DFT results

dissociative electron ionisation of an isolated PdOF molecule into PdO⁺, atomic fluorine and 2 outgoing electrons was studied in r2SCAN-D4//ωB97X-D3(BJ) (remark: not checked against measurements), where its reaction threshold energy from thermochemistry at 0 K equals 12.99 eV.
Within B2GP-PLYP-D3(BJ)//ωB97X-D3(BJ), the gas-phase dissociative ionization e⁻ + IrF(CO)3 → IrF(CO)2 + CO⁺ + 2 e⁻ (remark: not checked against measurements) is found to have a reaction threshold energy from thermochemistry at 0 K of 15.45 eV.